Computed values

According to r2SCAN+rVV10, ThS3 in Cmcm has an in-plane electron mass of 0.57 m0, a me* (DOS) of 2.9 m0, a conduction band effective density of states Nc at room temperature of 1.2e+20 cm⁻³, a CB1–CB2 separation of 0.14 eV, a hole effective mass of 1.6 m0 and a hole eff. mass (in-plane) of 1.1 m0.